DFT results

compound & symmetry & method & result \\
\hline
NpTlRbF$_{6}$ & P-31c & HSE06 hybrid DFT & calculated smallest direct band-gap energy E$_{g}$,dir 4.14 eV \\
KVS$_{2}$O$_{8}$ & R-3 & r²SCAN+U & V quadrupolar coupling constant C$_{Q}$ (absolute value) 9.37 MHz; highest zero-field quadrupole resonance frequency of the V nuclei 2.01 MHz; main component V$_{zz}$ of the EFG tensor at S -3.13 ×10²¹ V/m²; EFG asymmetry parameter η at the S site 0.00; S quadrupolar coupling constant C$_{Q}$ (absolute value) 5.25 MHz; highest zero-field quadrupole resonance frequency of the S nuclei 2.63 MHz \\